Calculated properties

The reaction HBr(g) → Br(surface) + 1/2 H2(g) on (100) surface of Si0.5Ge0.5, reconstructed p(2×2) with buckled dimers and initially bare, after adsorbing 9.8 Br per square nanometre (1.23 nm² slab cell) was studied in HSE06//r2SCAN+rVV10 (remark: r2SCAN+rVV10 missed its lab check on metals; a rebuilt layer, which a real surface needn't reach; one random arrangement of the alloy), where its avg. reaction energy, zero to current coverage equals -1.02 eV.